Computed values

elementary step Zn(C<sub>2</sub>H<sub>5</sub>)Cl* + * → Zn(C<sub>2</sub>H<sub>5</sub>)* + Cl* on Mo(110) | rev-vdW-DF2 (remark: this method missed its lab check; no saddle, as the path falls straight to the products; a reactant or product has no intact minimum) | energy of the proposed path's top relative to the gas-phase reactant: -1.64 eV
elementary step SiH<sub>2</sub>Cl<sub>2</sub>* + * → SiHCl<sub>2</sub>* + H* on Ru(0001) | optB88-vdW//rev-vdW-DF2 (remark: the same calculation in rev-vdW-DF2 missed its lab check; it probably has a faster way to split; no saddle, as the path falls straight to the products; a reactant or product has no intact minimum) | energy of the proposed path's top relative to the gas-phase reactant: -0.52 eV